Simulation summary

Crystal	System	Functional	Remark	Result
amorphous indium-zinc oxide (5:1 In:Zn)	In atom (bonded to 6 O at 2.02 to 2.62 Å), defect-free, melt-quenched sample 3	HSE06 on r2SCAN geometries	such values missed their lab check, which had only other elements; a learned potential made the glass	QCC C_Q for In-115 -358 MHz
amorphous indium-zinc oxide (2:1 In:Zn)	In atom (bonded to 5 O; 3.60 Å from the defect) at an O vacancy holding two H (charge 0; as two H on metals; the missing O was bonded to 3 In and 1 Zn; nearest metals In at 2.0 Å, In at 2.1 Å, In at 2.4 Å, Zn at 2.7 Å and In at 3.3 Å)	DFT (r2SCAN)	such values missed their lab check, which had only other elements; a learned potential made the glass	QCC C_Q for In-115 212 MHz; electric field gradient asymmetry parameter 0.49
amorphous oxide with a metal composition of In:Ga:Zn = 2:3:1	In atom (bonded to 5 O; 2.91 Å from the defect) at interstitial H (charge -1; as a hydroxyl; nearest metals Ga at 2.3 Å, Zn at 2.5 Å, Zn at 2.8 Å, Ga at 2.9 Å and In at 2.9 Å)	HSE06 on r2SCAN geometries	such values missed their lab check, which had only other elements; a learned potential made the glass; it may ionize in a larger cell; metals trap two of the electrons, and in HSE06 such forms are almost never as stable as charge +1	QCC C_Q for In-115 136 MHz
amorphous oxide with a metal composition of In:Ga:Zn = 2:1:3	In atom (bonded to 6 O at 2.12 to 2.29 Å), defect-free, melt-quenched sample 4	DFT (r2SCAN)	such values missed their lab check, which had only other elements; a learned potential made the glass	QCC C_Q for In-115 -143 MHz; electric field gradient asymmetry parameter 0.77
amorphous indium-gallium oxide (2:1 In:Ga)	In atom (bonded to 5 O at 2.04 to 2.45 Å), defect-free, melt-quenched sample 6	HSE06 on r2SCAN geometries	such values missed their lab check, which had only other elements; a learned potential made the glass	QCC C_Q for In-115 219 MHz
amorphous oxide with a metal composition of In:Ga:Zn = 10:1:1	In atom (bonded to 5 O at 2.09 to 2.30 Å), defect-free, melt-quenched sample 6	DFT (r2SCAN)	such values missed their lab check, which had only other elements; a learned potential made the glass	QCC C_Q for In-115 -251 MHz; electric field gradient asymmetry parameter 0.34
amorphous In-Ga oxide (In:Ga = 3:1)	In atom (bonded to 4 O and 1 H; to 5 O without the defect; 1.93 Å from the defect) at an O vacancy with one H 3.7 Å away (charge -1; as H on metal; the missing O was bonded to 2 In and 1 Ga; the metals nearest to the vacant site are In at 2.0 Å, In at 2.0 Å, In at 3.4 Å, In at 3.4 Å and In at 3.5 Å)	HSE06 on r2SCAN geometries	such values missed their lab check, which had only other elements; a learned potential made the glass; metals trap two of the electrons, and in HSE06 such forms are almost never as stable as charge +1	QCC C_Q for In-115 -118 MHz
amorphous oxide with a metal composition of In:Ga:Zn = 3:1:1	In atom (bonded to 5 O; 3.05 Å from the defect) at interstitial H (charge -1; as H on metal; nearest metals Zn at 1.9 Å, In at 1.9 Å, In at 2.1 Å, In at 3.1 Å and In at 3.2 Å)	DFT (r2SCAN)	such values missed their lab check, which had only other elements; a learned potential made the glass; usually not the lowest form at this charge; includes a lasting rearrangement of the glass	QCC C_Q for In-115 -273 MHz; electric field gradient asymmetry parameter 0.26
amorphous In2O3 (a-In2O3)	In atom (bonded to 5 O and 1 H; to 6 O without the defect; 2.00 Å from the defect) at an O vacancy holding two H (charge +2; as one H on metal and a hydroxyl; the missing O was bonded to 4 In; nearest metals In at 2.1 Å, In at 2.1 Å, In at 2.4 Å, In at 2.6 Å and In at 3.5 Å)	DFT (r2SCAN)	such values missed their lab check, which had only other elements; a learned potential made the glass	QCC C_Q for In-115 -226 MHz; electric field gradient asymmetry parameter 0.73
amorphous In-Zn oxide (In:Zn = 1:2)	In atom (bonded to 5 O at 2.02 to 2.27 Å), defect-free, quenched sample 7	HSE06 on r2SCAN geometries	such values missed their lab check, which had only other elements; a learned potential made the glass	QCC C_Q for In-115 113 MHz
amorphous In-Ga-Zn oxide (In:Ga:Zn = 2:1:2)	In atom (bonded to 4 O and 1 H; to 5 O without the defect; 2.17 Å from the defect) at an O vacancy holding two H (charge +2; as one H on metal and a hydroxyl; the missing O was bonded to 1 In, 1 Ga and 1 Zn; nearest metals Ga at 1.7 Å, In at 2.3 Å, Zn at 2.4 Å, In at 3.3 Å and Zn at 3.4 Å)	HSE06 on r2SCAN geometries	such values missed their lab check, which had only other elements; a learned potential made the glass	QCC C_Q for In-115 -280 MHz
amorphous In-Ga-Zn oxide (In:Ga:Zn = 1:1:2)	In atom (bonded to 5 O; to 6 O without the defect; 2.02 Å from the defect) at an O vacancy with one H 2.4 Å away (charge -1; as H on metal; the missing O was bonded to 1 In, 1 Ga and 2 Zn; the metals nearest to the vacant site are Zn at 1.5 Å, Zn at 1.6 Å, In at 2.0 Å, Ga at 3.0 Å and Ga at 3.6 Å)	DFT (r2SCAN)	such values missed their lab check, which had only other elements; a learned potential made the glass; it may ionize in a larger cell; metals trap two of the electrons, and in HSE06 such forms are almost never as stable as charge +1; includes a lasting rearrangement of the glass	QCC C_Q for In-115 -317 MHz; electric field gradient asymmetry parameter 0.70
amorphous indium-zinc oxide (1:1 In:Zn)	In atom (bonded to 6 O; 3.87 Å from the defect) at an O vacancy with one H 4.1 Å away (charge -1; as H on metal; the missing O was bonded to 2 In and 2 Zn; the metals nearest to the vacant site are Zn at 1.6 Å, In at 1.8 Å, In at 2.5 Å, In at 3.1 Å and Zn at 3.3 Å)	DFT (r2SCAN)	such values missed their lab check, which had only other elements; a learned potential made the glass; metals trap two of the electrons, and in HSE06 such forms are almost never as stable as charge +1	QCC C_Q for In-115 196 MHz; electric field gradient asymmetry parameter 0.57
amorphous indium-zinc oxide (1:5 In:Zn)	In atom (bonded to 5 O; to 6 O without the defect; 2.26 Å from the defect) at an O vacancy (charge +2; the missing O was bonded to 1 In and 3 Zn; nearest metals Zn at 2.2 Å, In at 2.3 Å, Zn at 2.3 Å, Zn at 2.5 Å and Zn at 3.3 Å)	DFT (r2SCAN)	such values missed their lab check, which had only other elements; a learned potential made the glass	QCC C_Q for In-115 298 MHz; electric field gradient asymmetry parameter 0.71
amorphous oxide with a metal composition of In:Ga:Zn = 4:1:1	In atom (bonded to 6 O at 2.11 to 2.32 Å), defect-free, melt-quenched sample 7	DFT (r2SCAN)	such values missed their lab check, which had only other elements; a learned potential made the glass	QCC C_Q for In-115 138 MHz; electric field gradient asymmetry parameter 0.46
amorphous oxide with a metal composition of In:Ga:Zn = 2:1:1	In atom (bonded to 5 O; to 6 O without the defect; 2.41 Å from the defect) at an O vacancy holding one H (charge +1; as H on metal; the missing O was bonded to 3 In and 1 Zn; nearest metals In at 2.0 Å, Zn at 2.0 Å, In at 2.3 Å, In at 2.4 Å and Ga at 3.2 Å)	LAK on r2SCAN geometries	such values missed their lab check, which had only other elements; a learned potential made the glass	QCC C_Q for In-115 -98 MHz
amorphous oxide with a metal composition of In:Ga:Zn = 1:2:1	In atom (bonded to 5 O; 3.62 Å from the defect) at an O vacancy (charge +2; the missing O was bonded to 2 Ga and 2 Zn; nearest metals Ga at 2.1 Å, Zn at 2.2 Å, Zn at 2.5 Å, Ga at 2.6 Å and Ga at 3.4 Å)	HSE06 on r2SCAN geometries	such values missed their lab check, which had only other elements; a learned potential made the glass	QCC C_Q for In-115 348 MHz
amorphous oxide with a metal composition of In:Ga:Zn = 3:2:1	In atom (bonded to 6 O at 2.10 to 2.63 Å), defect-free, melt-quenched sample 3	HSE06 on r2SCAN geometries	such values missed their lab check, which had only other elements; a learned potential made the glass	QCC C_Q for In-115 277 MHz